Computed values

Li on the vanadium site in D022 vanadium trialuminide (I4/mmm) (site fraction 1/9) was studied in PET-MAD-S 1.6 (machine-learned potential), where its substitution energy equals 1.4 eV.
Within PET-OMAD-S (machine-learned potential), Cu<sub>4</sub>AuSn (C2) is found to have a volume of 14 Å³/atom.
The (100) surface of MgZr2Sn (I4/mmm) (6.5 Å film) was studied in r2SCAN meta-GGA, where its surface energy equals 1.4 J/m2.
Within HISS, the Sr<sub>2</sub>Pd<sub>4</sub>P<sub>3</sub> (100) surface (I-4m2) (slab thickness = 6.3 Å) is found to have a work function of 4.0 eV.
Within DFT (PBEsol), the (100) surface of HfZrNb2Sn2 (I4mm) (4.0 Å film) is found to have a density of states within about 0.2 eV of the Fermi level of 1.292 states/eV per atom.
Within HSE06 hybrid DFT, the CoRuP<sub>2</sub> (001) surface (P2<sub>1</sub>/m) (slab thickness = 17.3 Å) is found to have a calculated band gap of 0.0 eV.
Within optPBE-vdW, Ni on the Ta site in anti-CdI2-type tantalum hemicarbide (site fraction 1/18) is found to have a density of states within about 0.4 eV of the Fermi level of 0.366 states/eV per atom.
Within HISS+SOC, the Co<sub>2</sub>Ga<sub>2</sub>Ge (10-10) surface (P-3m1) (slab thickness = 13.7 Å) (remark: doubtful: the cells may be in different spin or electronic states, so their differences needn't come from the stated change) is found to have a work function of 4.7 eV.
Mg2Si (Pnma) was studied in r2SCAN meta-GGA, where its lattice constant a equals 7.001 Å, its lattice constant b equals 4.194 Å and its lattice constant c equals 7.990 Å.
The (11-20) surface of MoCo3Si5 (P3m1) (3.8 Å film) was studied in r2SCAN meta-GGA, where its surface energy equals 2.2 J/m2.
Within HSE12, the (100) surface of Zr4RhGa (I422) (16.6 Å film) is found to have a work function of 3.3 eV.
SrCaMg<sub>2</sub>Ag<sub>4</sub> (Pmm2) was studied in LAK (remark: doubtful: it includes the strain energy of another functional's geometry), where its energy of mixing from SrCaAg6 and SrCaMg6 in the Pmm2 structure equals -50.92 meV/atom.
Within r2SCAN meta-GGA, a neutral Cu vacancy defect in Rh<sub>4</sub>CuZn<sub>3</sub> (I4/mmm) (pure-element reservoirs, 32-atom supercell) is found to have a defect formation energy of 1.7 eV.
Within mBEEF, a neutral Te vacancy defect in Mg<sub>2</sub>Cd<sub>2</sub>S<sub>3</sub>Te (Cmmm) (pure-element reservoirs, 32-atom supercell) (remark: doubtful: it includes the strain energy of another functional's geometry) is found to have a defect formation energy of 1.0 eV.
An isolated sheet of PtV<sub>2</sub>S<sub>6</sub> was studied in DFT (PBEsol), where its work function equals 5.4 eV.
Within DFT (PBEsol), NaCaNi4In4 (P-1) is found to have a bulk modulus of 67 GPa.
TaNbN<sub>2</sub> (P-3m1) was studied in r2SCAN meta-GGA, where its lattice constant a equals 2.917 Å and its lattice constant c equals 17.62 Å.
Within DFT (PBEsol), PdAu<sub>2</sub>Sn<sub>4</sub> (C2/m) is found to have a volume of 23 Å³/atom.
Within PET-OMAD-S (machine-learned potential), the V<sub>5</sub>Al<sub>3</sub> (100) surface (I4/mmm) (slab thickness = 3.7 Å) is found to have a surface energy of 2.0 J/m2.
Within EAM (force field), the (11-20) surface of 4H-Ag (P63/mmc) (5.7 Å film) is found to have a surface energy of 1.1 J/m2. In the lab, Ag (Fm-3m) shows a mean surface energy of 1.14 J/m².
Within HSE06 hybrid DFT, the Cs<sub>5</sub>AuAs<sub>2</sub> (11-20) surface (R-3m) (slab thickness = 12.3 Å) is found to have a surface energy of 0.2 J/m2.
Within HSE06 hybrid DFT, the (0001) surface of Fe4CoAl2 (R-3m) (17.3 Å film) is found to have a density of states within about 0.2 eV of the Fermi level of 0.365 states/eV per atom, a spin polarisation near the Fermi level of -32.91 % and a largest spin moment on one atom of 3.049 μB.
Neutral antisite Nb on the Zn sublattice in NbPd<sub>6</sub>Zn (P4/mmm) (32-atom simulation cell) was studied in MS1, where its density of states within about 0.4 eV of the Fermi level equals 0.270 states/eV per atom.
Within r2SCAN+SOC, TiCr<sub>2</sub> (Fd-3m) is found to have a density of states within about 0.4 eV of the Fermi level of 0.594 states/eV per atom.